First-principles data

| Crystal | Space group | Method | Remark | Result |
|---|---|---|---|---|
| BeGeSb<sub>2</sub> | I-42d, no. 122 | r2SCAN+rVV10 | - | crystal density 5.37 g/cc; energy relative to competing phases 16 meV/atom; cohesive energy per atom 3.36 eV/atom |
| Cr(BF<sub>4</sub>)F<sub>2</sub> | P2<sub>1</sub>/m, no. 11 | r2SCAN+U | the magnetic order is undecided | highest magnetic moment on any atom 2.42 μB; magnetisation μ<sub>0M</sub> 0.32 T; energy of the lowest non-ferromagnetic order relative to the ferromagnetic state 0.0 meV per magnetic atom |